cubic diamond (C); LDA; E − E(R$\bar{3}$m, form 1) -12.56 meV/atom; shear modulus (VRH average) 550.6 GPa; E$_{Hill}$ 1183 GPa; Voigt-Reuss-Hill Poisson ratio ν$_{VRH}$ 0.074; calculated Vickers hardness (empirical relation) 83.15 GPa; vs measured: shear modulus 533.4 GPa (diamond, isotropic average), Young's modulus 1141 GPa (diamond), Poisson's ratio 0.07 (diamond, indenter), Knoop hardness 7000 kgf/mm² (diamond, natural)
AlBNP (space group P3m1); LDA; calculated minimum direct energy gap 1.303 eV
AuInSn$_{2}$ (space group P4mm), biaxially strained by +1.5% in the (001) plane; PBEsol; c-axis length 7.899 Å; mass density 9.798 g/cc; mean nearest-neighbour (NN) spacing 3.035 Å; minimum distance from Au to its nearest neighbors 2.959 Å; distance from Au to its farthest first-shell neighbor 3.438 Å; ε$_{zz}$ (z normal to the (001) plane) -2.958 %
Sr3ZrTi2O9 (space group P-3m1); optB88-vdW (remark: doubtful: it includes the strain energy of another functional's geometry); enthalpy of formation -3.55 eV per atom